{"compound": "wurtzite-type GaN with zinc substituted on 16.7% and silicon on 16.7% of the cation sites", "system": "(0001) film, equibiaxial strain +2%, one SQS realization (Ga₃₂Zn₈Si₈N₄₈), single polarization domain", "method": "r2SCAN", "remark": "not checked against measurements", "piezoelectric stress coefficient e33 [C/m2]": 0.94, "piezoelectric stress coefficient e31 [C/m2]": -0.17, "piezoelectric stress coefficient e15 [C/m2]": -0.15, "e31,eff of a substrate-clamped thin film [C/m2]": -0.41}
{"compound": "wurtzite-type GaN with calcium substituted on 25% and zirconium on 25% of the cation sites", "system": "zero stress, one Ga₂₄Ca₁₂Zr₁₂N₄₈ special quasirandom structure (SQS), single-domain", "method": "PBEsol", "remark": "not checked against measurements", "piezoelectric stress coefficient e33 [C/m2]": 2.19, "piezoelectric stress coefficient e31 [C/m2]": -0.52, "piezoelectric stress coefficient e15 [C/m2]": -0.26, "e31,eff of a substrate-clamped thin film [C/m2]": -2.18}
{"compound": "polar o-HfO₂ with 6.25% of the cations replaced by Bi and 1.56% of the O sites left vacant as compensation", "system": "fully relaxed, one Hf₃₀Bi₂O₆₃ special quasirandom structure (SQS), single-domain, x_1 along the long axis and x_3 along P, with P referenced to fluorite", "method": "r2SCAN+rVV10", "remark": "not checked against measurements", "piezoelectric stress coefficient e33 [C/m2]": -1.33, "piezoelectric stress coefficient e31 [C/m2]": -1.74, "piezoelectric stress coefficient e32 [C/m2]": -1.52, "piezoelectric stress coefficient e15 [C/m2]": -0.30, "piezoelectric stress coefficient e24 [C/m2]": 0.58}
{"compound": "wurtzite-type GaN with calcium substituted on 8.33% and silicon on 8.33% of the cation sites", "system": "zero stress, one Ga₄₀Ca₄Si₄N₄₈ special quasirandom structure (SQS), single-domain", "method": "LDA", "remark": "not checked against measurements", "piezoelectric stress coefficient e33 [C/m2]": 0.84, "piezoelectric stress coefficient e31 [C/m2]": -0.43, "piezoelectric stress coefficient e15 [C/m2]": -0.36, "e31,eff of a substrate-clamped thin film [C/m2]": -0.69}
{"compound": "yttrium-doped wurtzite Al₀.₆₇Sc₀.₃₃N (8.33% of cation sites)", "system": "(0001) film, equibiaxial strain -2%, one SQS realization (Al₂₈Sc₁₆Y₄N₄₈), single polarization domain", "method": "r2SCAN", "remark": "not checked against measurements", "piezoelectric stress coefficient e33 [C/m2]": 1.91, "piezoelectric stress coefficient e31 [C/m2]": -0.69, "piezoelectric stress coefficient e15 [C/m2]": -0.43, "e31,eff of a substrate-clamped thin film [C/m2]": -1.73}
{"compound": "boron-doped wurtzite Al₀.₇₅Sc₀.₂₅N (4.17% of cation sites)", "system": "zero stress, one Al₃₄Sc₁₂B₂N₄₈ special quasirandom structure (SQS), single-domain", "method": "HSE06", "remark": "not checked against measurements", "piezoelectric stress coefficient e33 [C/m2]": 2.26, "piezoelectric stress coefficient e31 [C/m2]": -0.67, "piezoelectric stress coefficient e15 [C/m2]": -0.21, "e31,eff of a substrate-clamped thin film [C/m2]": -1.88}
{"compound": "yttrium-doped wurtzite Al₀.₇₅Sc₀.₂₅N (8.33% of cation sites)", "system": "(0001) film, equibiaxial strain +2%, one SQS realization (Al₃₂Sc₁₂Y₄N₄₈), single polarization domain", "method": "r2SCAN+rVV10", "remark": "not checked against measurements", "piezoelectric stress coefficient e33 [C/m2]": 2.92, "piezoelectric stress coefficient e31 [C/m2]": -0.69, "piezoelectric stress coefficient e15 [C/m2]": -0.17, "e31,eff of a substrate-clamped thin film [C/m2]": -2.63}
{"compound": "polar orthorhombic (Pca21) HfO2 with Mg on 6.25% of the cation sites and compensating vacancies on 3.12% of the O sites", "system": "(001) film at +2% biaxial strain, one quasi-random Hf30Mg2O62 cell, single domain, axis 1 the long one and 3 along the polarization as counted from fluorite", "method": "LDA", "remark": "not checked against measurements", "piezoelectric stress coefficient e33 [C/m2]": -1.43, "piezoelectric stress coefficient e31 [C/m2]": -1.49, "piezoelectric stress coefficient e32 [C/m2]": -1.20, "piezoelectric stress coefficient e15 [C/m2]": -0.20, "piezoelectric stress coefficient e24 [C/m2]": 0.54}
{"compound": "lanthanum-doped wurtzite Al₀.₈₃Sc₀.₁₇N (12.5% of cation sites)", "system": "zero stress, one Al₃₄Sc₈La₆N₄₈ special quasirandom structure (SQS), single-domain", "method": "LDA", "remark": "not checked against measurements", "piezoelectric stress coefficient e33 [C/m2]": 2.28, "piezoelectric stress coefficient e31 [C/m2]": -0.74, "piezoelectric stress coefficient e15 [C/m2]": -0.53, "e31,eff of a substrate-clamped thin film [C/m2]": -1.96}
{"compound": "wurtzite AlN with Zn on 4.17% of the cation sites and Ta on 2.08% of the cation sites", "system": "stress-free, one quasi-random Al45Zn2TaN48 cell, single domain", "method": "r2SCAN", "remark": "not checked against measurements", "piezoelectric stress coefficient e33 [C/m2]": 1.50, "piezoelectric stress coefficient e31 [C/m2]": -0.57, "piezoelectric stress coefficient e15 [C/m2]": -0.30, "e31,eff of a substrate-clamped thin film [C/m2]": -1.02}
{"compound": "wurtzite AlN doped with 8.33% In on the cation sites, with the dopants aligned in continuous columns along the c axis", "system": "Al₄₄In₄N₄₈ periodic cell, no epitaxial constraint, relaxed lattice, free of domain walls", "method": "HSE06", "remark": "not checked against measurements", "piezoelectric stress coefficient e33 [C/m2]": 1.44, "piezoelectric stress coefficient e31 [C/m2]": -0.60, "piezoelectric stress coefficient e15 [C/m2]": -0.34, "e31,eff of a substrate-clamped thin film [C/m2]": -1.01}
{"compound": "Pca2_1 Hf₀.₅Zr₀.₅O₂:Sc with 6.25% Sc on the cation sublattice and 1.56% compensating plus 1.56% uncompensated V_O on the O sublattice", "system": "fully relaxed, one Hf₁₅Zr₁₅Sc₂O₆₂ special quasirandom structure (SQS), single-domain, x_1 along the long axis and x_3 along P, with P referenced to fluorite", "method": "HSE06", "remark": "not checked against measurements", "piezoelectric stress coefficient e33 [C/m2]": -1.30, "piezoelectric stress coefficient e31 [C/m2]": -1.67, "piezoelectric stress coefficient e32 [C/m2]": -1.43, "piezoelectric stress coefficient e15 [C/m2]": -0.28, "piezoelectric stress coefficient e24 [C/m2]": 0.52}
{"compound": "cation-codoped polar orthorhombic ZrO₂ containing Sc (9.38% of cation sites) and V (9.38% of cation sites)", "system": "fully relaxed, one Zr₂₆Sc₃V₃O₆₄ special quasirandom structure (SQS), single-domain, x_1 along the long axis and x_3 along P, with P referenced to fluorite", "method": "LDA", "remark": "not checked against measurements; functionals disagree widely", "piezoelectric stress coefficient e33 [C/m2]": -3.17}
{"compound": "cation-codoped polar orthorhombic ZrO₂ containing La (6.25% of cation sites) and W (3.12% of cation sites)", "system": "fully relaxed, one Zr₂₉La₂WO₆₄ special quasirandom structure (SQS), single-domain, x_1 along the long axis and x_3 along P, with P referenced to fluorite", "method": "LDA", "remark": "not checked against measurements", "piezoelectric stress coefficient e33 [C/m2]": -2.00, "piezoelectric stress coefficient e31 [C/m2]": -1.46, "piezoelectric stress coefficient e32 [C/m2]": -1.67, "piezoelectric stress coefficient e15 [C/m2]": -0.18, "piezoelectric stress coefficient e24 [C/m2]": 0.80}
{"compound": "wurtzite-type AlN with zinc substituted on 8.33% and titanium on 8.33% of the cation sites", "system": "(0001) film, equibiaxial strain -3%, one SQS realization (Al₄₀Zn₄Ti₄N₄₈), single polarization domain", "method": "LDA", "remark": "not checked against measurements", "piezoelectric stress coefficient e33 [C/m2]": 1.22, "piezoelectric stress coefficient e31 [C/m2]": -0.81, "piezoelectric stress coefficient e15 [C/m2]": -0.52, "e31,eff of a substrate-clamped thin film [C/m2]": -1.20}
{"compound": "wurtzite AlN with Sc on 8.33% of the cation sites", "system": "(0001) film at +2% biaxial strain, one quasi-random Al44Sc4N48 cell, single domain", "method": "r2SCAN+rVV10", "remark": "not checked against measurements", "piezoelectric stress coefficient e33 [C/m2]": 2.22, "piezoelectric stress coefficient e31 [C/m2]": -0.54, "piezoelectric stress coefficient e15 [C/m2]": -0.16, "e31,eff of a substrate-clamped thin film [C/m2]": -1.47}
{"compound": "indium-doped wurtzite ZnO (4.17% of the cation sites) with 2.08% compensating cation vacancies", "system": "zero stress, one Zn₄₅In₂O₄₈ special quasirandom structure (SQS), single-domain", "method": "PBEsol", "remark": "not checked against measurements; the gap is narrow, which makes responses unsure", "piezoelectric stress coefficient e33 [C/m2]": 1.78, "piezoelectric stress coefficient e31 [C/m2]": -0.55, "piezoelectric stress coefficient e15 [C/m2]": -0.49, "e31,eff of a substrate-clamped thin film [C/m2]": -1.57}
{"compound": "wurtzite AlN with Ca on 12.5% of the cation sites and Ge on 12.5% of the cation sites", "system": "stress-free, one quasi-random Al36Ca6Ge6N48 cell, single domain", "method": "r2SCAN", "remark": "not checked against measurements", "piezoelectric stress coefficient e33 [C/m2]": 1.29, "piezoelectric stress coefficient e31 [C/m2]": -0.51, "piezoelectric stress coefficient e15 [C/m2]": -0.34, "e31,eff of a substrate-clamped thin film [C/m2]": -0.93}
{"compound": "orthorhombic Pca2₁ Hf₀.₅Zr₀.₅O₂", "system": "one Hf₁₆Zr₁₆O₆₄ quasi-random supercell as a single-domain (011) film, equibiaxial strain of +3%, Voigt axes set with 1 on the long axis and 3 on the polarization vector counted from the fluorite structure", "method": "r2SCAN+rVV10", "remark": "not checked against measurements", "piezoelectric stress coefficient e33 [C/m2]": -2.13, "piezoelectric stress coefficient e31 [C/m2]": -4.10, "piezoelectric stress coefficient e32 [C/m2]": -2.45, "piezoelectric stress coefficient e15 [C/m2]": -0.73, "piezoelectric stress coefficient e24 [C/m2]": 0.56}
{"compound": "wurtzite AlN with Er on 41.7% of the cation sites", "system": "stress-free, one quasi-random Al28Er20N48 cell, single domain", "method": "LDA", "remark": "not checked against measurements", "piezoelectric stress coefficient e33 [C/m2]": 2.40, "piezoelectric stress coefficient e31 [C/m2]": -0.77, "piezoelectric stress coefficient e15 [C/m2]": -0.36, "e31,eff of a substrate-clamped thin film [C/m2]": -2.41}
{"compound": "wurtzite AlN with Mg on 18.8% of the cation sites and compensating vacancies on 6.25% of the N sites", "system": "stress-free, one quasi-random Al39Mg9N45 cell, single domain", "method": "r2SCAN+rVV10", "remark": "not checked against measurements", "piezoelectric stress coefficient e33 [C/m2]": 1.93, "piezoelectric stress coefficient e31 [C/m2]": -0.57, "piezoelectric stress coefficient e15 [C/m2]": -0.31, "e31,eff of a substrate-clamped thin film [C/m2]": -1.37}
{"compound": "ZrO₂ in the polar orthorhombic (Pca2₁) phase with anion-site N (3.12%) and compensating vacancies on 1.56% of the O sites", "system": "0% biaxially strained single-domain (111) film, Zr₃₂O₆₁N₂ cell, axes 1 and 3 along the long axis and the fluorite-referenced polarization, respectively", "method": "r2SCAN+rVV10", "remark": "not checked against measurements", "piezoelectric stress coefficient e33 [C/m2]": -1.30, "piezoelectric stress coefficient e31 [C/m2]": -1.34, "piezoelectric stress coefficient e32 [C/m2]": -1.64, "piezoelectric stress coefficient e15 [C/m2]": -0.18, "piezoelectric stress coefficient e24 [C/m2]": 0.70}
{"compound": "lutetium-doped wurtzite GaN (25% of cation sites)", "system": "zero stress, one Ga₃₆Lu₁₂N₄₈ special quasirandom structure (SQS), single-domain", "method": "r2SCAN+rVV10", "remark": "not checked against measurements", "piezoelectric stress coefficient e33 [C/m2]": 1.53, "piezoelectric stress coefficient e31 [C/m2]": -0.56, "piezoelectric stress coefficient e15 [C/m2]": -0.29, "e31,eff of a substrate-clamped thin film [C/m2]": -1.26}
{"compound": "polar o-Hf₀.₅Zr₀.₅O₂ with 3.12% of the cations replaced by Mg and 1.56% of the O sites left vacant as compensation", "system": "one Zr₁₆Hf₁₅MgO₆₃ quasi-random supercell as a single-domain (111) film, equibiaxial strain of +1%, Voigt axes set with 1 on the long axis and 3 on the polarization vector counted from the fluorite structure", "method": "r2SCAN", "remark": "not checked against measurements", "piezoelectric stress coefficient e33 [C/m2]": -1.19, "piezoelectric stress coefficient e31 [C/m2]": -2.15, "piezoelectric stress coefficient e32 [C/m2]": -1.67, "piezoelectric stress coefficient e15 [C/m2]": -0.35, "piezoelectric stress coefficient e24 [C/m2]": 0.66}
{"compound": "polar o-Hf₀.₂₅Zr₀.₇₅O₂ with 3.12% of the cations replaced by Sr and 1.56% of the O sites left vacant as compensation", "system": "fully relaxed, one Zr₂₄Hf₇SrO₆₃ special quasirandom structure (SQS), single-domain, x_1 along the long axis and x_3 along P, with P referenced to fluorite", "method": "PBEsol", "remark": "not checked against measurements", "piezoelectric stress coefficient e33 [C/m2]": -1.45, "piezoelectric stress coefficient e31 [C/m2]": -1.39, "piezoelectric stress coefficient e32 [C/m2]": -1.75, "piezoelectric stress coefficient e15 [C/m2]": -0.24, "piezoelectric stress coefficient e24 [C/m2]": 0.67}
{"compound": "polar Pca2₁ ZrO₂ with cation-site Gd and anion-site F fractions of 12.5% and 6.25% respectively", "system": "fully relaxed, one Zr₂₈Gd₄O₆₀F₄ special quasirandom structure (SQS), single-domain, x_1 along the long axis and x_3 along P, with P referenced to fluorite", "method": "PBEsol", "remark": "not checked against measurements", "piezoelectric stress coefficient e33 [C/m2]": -1.31, "piezoelectric stress coefficient e31 [C/m2]": -1.27, "piezoelectric stress coefficient e32 [C/m2]": -1.39, "piezoelectric stress coefficient e15 [C/m2]": -0.18, "piezoelectric stress coefficient e24 [C/m2]": 0.70}
{"compound": "wurtzite Al0.67Sc0.33N with P on 8.33% of the anion sites", "system": "stress-free, one quasi-random Al32Sc16P4N44 cell, single domain", "method": "r2SCAN+rVV10", "remark": "not checked against measurements", "piezoelectric stress coefficient e33 [C/m2]": 1.87, "piezoelectric stress coefficient e31 [C/m2]": -0.60, "piezoelectric stress coefficient e15 [C/m2]": -0.23, "e31,eff of a substrate-clamped thin film [C/m2]": -1.49}
{"compound": "calcium-doped wurtzite ZnO (16.7% of cation sites)", "system": "zero stress, one Zn₄₀Ca₈O₄₈ special quasirandom structure (SQS), single-domain", "method": "LDA", "remark": "not checked against measurements", "piezoelectric stress coefficient e33 [C/m2]": 1.59, "piezoelectric stress coefficient e31 [C/m2]": -0.67, "piezoelectric stress coefficient e15 [C/m2]": -0.47, "e31,eff of a substrate-clamped thin film [C/m2]": -1.76}
{"compound": "lutetium-doped wurtzite Al₀.₇₅Sc₀.₂₅N (2.08% of cation sites)", "system": "zero stress, one Al₃₅Sc₁₂LuN₄₈ special quasirandom structure (SQS), single-domain", "method": "r2SCAN", "remark": "not checked against measurements", "piezoelectric stress coefficient e33 [C/m2]": 2.16, "piezoelectric stress coefficient e31 [C/m2]": -0.68, "piezoelectric stress coefficient e15 [C/m2]": -0.27, "e31,eff of a substrate-clamped thin film [C/m2]": -1.79}
{"compound": "wurtzite-type AlN with calcium substituted on 8.33% and titanium on 8.33% of the cation sites", "system": "zero stress, one Al₄₀Ca₄Ti₄N₄₈ special quasirandom structure (SQS), single-domain", "method": "r2SCAN", "remark": "not checked against measurements", "piezoelectric stress coefficient e33 [C/m2]": 1.62, "piezoelectric stress coefficient e31 [C/m2]": -0.52, "piezoelectric stress coefficient e15 [C/m2]": -0.30, "e31,eff of a substrate-clamped thin film [C/m2]": -1.15}
{"compound": "wurtzite-type AlN with lithium substituted on 2.08% and hafnium on 4.17% of the cation sites", "system": "zero stress, one Al₄₅Hf₂LiN₄₈ special quasirandom structure (SQS), single-domain", "method": "r2SCAN+rVV10", "remark": "not checked against measurements", "piezoelectric stress coefficient e33 [C/m2]": 1.72, "piezoelectric stress coefficient e31 [C/m2]": -0.63, "piezoelectric stress coefficient e15 [C/m2]": -0.31, "e31,eff of a substrate-clamped thin film [C/m2]": -1.20}
{"compound": "polar orthorhombic (Pca21) HfO2", "system": "(001) film at -1% biaxial strain, single domain, axis 1 the long one and 3 along the polarization as counted from fluorite", "method": "r2SCAN", "remark": "not checked against measurements", "piezoelectric stress coefficient e33 [C/m2]": -0.96, "piezoelectric stress coefficient e31 [C/m2]": -1.36, "piezoelectric stress coefficient e32 [C/m2]": -1.41, "piezoelectric stress coefficient e15 [C/m2]": -0.16, "piezoelectric stress coefficient e24 [C/m2]": 0.71}